Ca₃S₄Sb₂Te₂ (space group R3̄m) / r²SCAN and r²SCAN+rVV10 / static dielectric constant 36.8
Sc(NH3)Br3 (space group P-1) / r²SCAN and r²SCAN+rVV10 / static dielectric constant 6.1
AlInSe₄Zn (space group I4̄) / r²SCAN and r²SCAN+rVV10 / static dielectric constant 9.3
Mn2GeO4 (space group Pnma) / r²SCAN+U and HSE06 / static dielectric constant 10.0
In2SeS2 (space group I41md) / r²SCAN and r²SCAN+rVV10 / static dielectric constant 7.7
FO₄SeY (space group C2/m) / r²SCAN / static dielectric constant 7.5
AlNbO4 (space group P2/c) / r²SCAN / static dielectric constant 22.0; vs measured: AlNbO4 (C2/m): static permittivity = 12 (ceramic, microwave frequency)
vanadium dioxide (space group P1) / r²SCAN+U and HSE06 / static dielectric constant 34.0; vs measured: VO2 (monoclinic, P21/c): static permittivity = 30 (low-temperature insulating phase, approximate)
tin tetrafluoride (space group I4₁/amd) / r²SCAN / static dielectric constant 7.9
Ca4ZnCoSi4O14 (space group P-4) / r²SCAN+U and HSE06 / static dielectric constant 11.0
K₂Fe(SO₄)₂·2H₂O (space group P1̄) / r²SCAN+U and HSE06 / static dielectric constant 6.1
MnO₆TeTi (space group P3̄1c) / r²SCAN+U and HSE06 / static dielectric constant 16.7